First-principles data

## amorphous InGaZnO4, O atom (bonded to 1 In and 2 Ga at 1.83 to 2.20 Å), defect-free, quenched sample 3
r2SCAN with semicore states results
remark: such values missed their lab check; a learned potential made the glass
quadrupole coupling C_Q of ¹⁷O: 4.85 MHz